Computed values

Formula	Symmetry	System	measured	Theory	Result
Nb₂TiB	Cmcm	spin-orbit: if heavy	-	isotropic Eliashberg theory in r2SCAN	isotropic Eliashberg Tc 10.8 K
Sc₂H₂S	P3̄m1	spin-orbit: if heavy	-	isotropic Eliashberg theory in r2SCAN	isotropic Eliashberg Tc 0.0 K
ZrTi3N3	Cm	-	-	isotropic Eliashberg theory in PBEsol	isotropic Eliashberg Tc 0.5 K
Al₅Ga₄	R3̄m	spin-orbit: if heavy	-	isotropic Eliashberg theory in r2SCAN	isotropic Eliashberg Tc 3.5 K
Hf₃Li₂N₄	R3̄m	spin-orbit: if heavy	-	Eliashberg theory (on r2SCAN's linear response, with PBEsol's spin-orbit correction)	isotropic Eliashberg Tc 15.1 K; anisotropic Migdal–Eliashberg critical temperature Tc (r²SCAN, SOC-corrected where applicable) 16.5 K; electron-phonon coupling constant 1.12; α²F-weighted log-average phonon energy from r2SCAN, including any correction for SOC 19.2 meV; r2SCAN electronic specific heat coefficient γ, including any spin-orbit correction 10.13 mJ/(mol K²); clean-limit London penetration depth (r2SCAN, with any spin-orbit correction) 65 nm
CuTe	P-3m1	spin-orbit: if heavy	-	Eliashberg theory (on r2SCAN's linear response, with PBEsol's spin-orbit correction)	isotropic Eliashberg Tc 0.2 K; anisotropic Migdal–Eliashberg critical temperature Tc (r²SCAN, SOC-corrected where applicable) 0.3 K; electron-phonon coupling constant 0.43; α²F-weighted log-average phonon energy from r2SCAN, including any correction for SOC 8.3 meV; r2SCAN electronic specific heat coefficient γ, including any spin-orbit correction 3.60 mJ/(mol K²); clean-limit London penetration depth (r2SCAN, with any spin-orbit correction) 56 nm
Ti2NbCN2	R-3m	-	-	isotropic Eliashberg theory in r2SCAN	isotropic Eliashberg Tc 4.2 K
Sc6As5Se	C2/m	-	-	isotropic Eliashberg theory in r2SCAN	isotropic Eliashberg Tc 0.0 K
LaRh3B2	P6/mmm	spin-orbit: if heavy	superconducting temperature 2.82 K (CaCu5 type)	isotropic Eliashberg theory in r2SCAN	isotropic Eliashberg Tc 6.1 K
NiNb₄Zr₄	Cmcm	spin-orbit: if heavy	-	isotropic Eliashberg theory in r2SCAN	isotropic Eliashberg Tc 9.4 K
IrScLiH₆	F4̄3m	spin-orbit: if heavy	-	Eliashberg theory (on r2SCAN's linear response, with PBEsol's spin-orbit correction)	isotropic Eliashberg Tc 6.3 K; anisotropic Migdal–Eliashberg critical temperature Tc (r²SCAN, SOC-corrected where applicable) 5.4 K; electron-phonon coupling constant 0.68; α²F-weighted log-average phonon energy from r2SCAN, including any correction for SOC 27.8 meV; r2SCAN electronic specific heat coefficient γ, including any spin-orbit correction 7.67 mJ/(mol K²); clean-limit London penetration depth (r2SCAN, with any spin-orbit correction) 91 nm
Nb2Ge	Fddd	-	Nb2Ge (phase not stated): superconducting temperature 1.9 K	isotropic Eliashberg theory in r2SCAN	isotropic Eliashberg Tc 5.9 K
skutterudite-type NiP₃	-	-	-	isotropic Eliashberg theory in r2SCAN	isotropic Eliashberg Tc 4.8 K
Tc₃ReSc₂	P6₃/mmc	-	-	isotropic Eliashberg theory in r2SCAN	isotropic Eliashberg Tc 12.7 K
CuNbZr	P4/nmm	spin-orbit: if heavy	-	isotropic Eliashberg theory in r2SCAN	isotropic Eliashberg Tc 4.6 K
Ra3Bi4O12	Im-3m	spin-orbit: if heavy	-	Eliashberg theory (on r2SCAN's linear response, with PBEsol's spin-orbit correction)	isotropic Eliashberg Tc 3.7 K; anisotropic Migdal–Eliashberg critical temperature Tc (r²SCAN, SOC-corrected where applicable) 3.8 K; electron-phonon coupling constant 0.51; α²F-weighted log-average phonon energy from r2SCAN, including any correction for SOC 42.8 meV; r2SCAN electronic specific heat coefficient γ, including any spin-orbit correction 5.51 mJ/(mol K²); clean-limit London penetration depth (r2SCAN, with any spin-orbit correction) 78 nm